{"compound": "α-cristobalite SiO2(101) with a single-silanol density of 4.9 nm⁻²", "system": "reaction B-O-H* + SiH3(NiPr2) → B-O-SiH3* + HNiPr2 (next cycle's ligand exchange; following O-H* + BCl3 → O-BCl2* + HCl and then O-BCl2* + H2O → O-BCl(OH)* + HCl and then O-BCl(OH)* + H2O → O-B(OH)2* + HCl; the grafted B is bonded to one O of the surface), 1.63 nm² cell", "method": "RPBE//r²SCAN+rVV10", "remark": "not checked against measurements", "reactant adsorption energy (negative if bound) [eV]": 0.37, "net energy change from isolated reactants to isolated products [eV]": -0.57, "energy of the adsorbed products relative to the separated reactants, prior to desorption [eV]": -0.02, "volatile by-product desorption energy [eV]": -0.55}